DFT results

With r2SCAN meta-GGA, we obtain for monoclinic Pd2Au8Zn (space group C2/m, No. 12) a 450 nm reflectance of 53 %, a 550 nm reflectance of 59 %, a 633 nm reflectance of 63 % and a 650 nm reflectance of 64 %.
Calculations on monoclinic Ti4CON2 (space group P2/m, No. 10) with r2SCAN meta-GGA yield a 450 nm reflectance of 32 %, a 550 nm reflectance of 52 %, a 633 nm reflectance of 67 % and a 650 nm reflectance of 69 %.
With r2SCAN shifted to the HSE06 gap, we obtain for tetragonal CaMg2MnS4 (space group I4/mmm, No. 139) a refractive index n (λ → ∞) of 2.30, a high-frequency relative permittivity of 5.27, a n at 589 nm of 2.39, a static electronic birefringence of 0.027, an optical anisotropy Δn (589 nm) of 0.040 and a ν_d of 19.
Calculations on monoclinic Cs3AcTh2Te6 (space group C2/m, No. 12) with r2SCAN+rVV10 yield a ΔH_f of -1.5 eV atom⁻¹.
Calculations on trigonal CoMnWO6 (space group P-31c, No. 163) with r2SCAN+U yield a hull distance of 59 meV per atom and a density of 6.90 g/cm³.
Calculations on triclinic CuSO4·H2O (space group P-1, No. 2) with r2SCAN+U yield a hull distance of 0.0 meV per atom and a density of 3.35 g/cm³.
Calculations on La3Ni2Rh2As4 (space group P-3m1) with r2SCAN meta-GGA yield a plasma energy ħω_p of 3.28 eV, a root-mean-square Fermi velocity of 4.25 ×10⁵ m/s, a ρ·λ of 20.6 ×10⁻¹⁶ Ω m², a lowest Drude plasma frequency of 0.59 eV, a largest principal plasma frequency of 3.99 eV and a resistivity–mean free path product along the best axis of 13.9 ×10⁻¹⁶ Ω m².
Calculations on hexagonal Ce2AuSi3 (space group P-6m2, No. 187) with r2SCAN meta-GGA yield a Ce 5d PDOS per atom integrated over occupied states of 2.4, a cerium 5d band centre (filled states only, Fermi level at zero) of -2.29 eV, a Ce 4f PDOS per atom integrated over occupied states of 1.1, a cerium 4f band centre (filled states only, Fermi level at zero) of -0.34 eV, an Au 5d PDOS per atom integrated over occupied states of 9.4 and a gold 5d band centre (filled states only, Fermi level at zero) of -5.48 eV.
Calculations on tetragonal Ni5Zn2Sn (space group I4/mmm, No. 139) with r2SCAN meta-GGA yield a mean atoms-in-molecules (AIM) charge on Ni of -0.20 e, a mean atoms-in-molecules (AIM) charge on Zn of 0.22 e and a mean atoms-in-molecules (AIM) charge on Sn of 0.54 e.
With r2SCAN meta-GGA, we obtain for orthorhombic Ca6Au5 (space group Immm, No. 71) a width of the hyperbolic frequency range of 0.00 eV and a mean imaginary part of the interband dielectric function from 800 to 2500 nm of 35.
With r2SCAN meta-GGA, we obtain for YMgCu4 (space group F-43m) a bare conduction-electron plasma energy E_p of 4.64 eV, a lowest plasmon frequency of 10.16 eV, a LSPR quality factor −ε′/ε″ (λ = 633 nm) of 0.87, a solar absorptance at zero transmittance of 33 %, a T_vis of a 10 nm film of 34 % and a mean imaginary part of the interband dielectric function from 800 to 2500 nm of 51.
With r2SCAN meta-GGA, we obtain for tetragonal Fe5Co2 (space group I4/mmm, No. 139) an ε′(633 nm) of -1.4 and a dielectric loss factor ε″ at 633 nm wavelength of 19.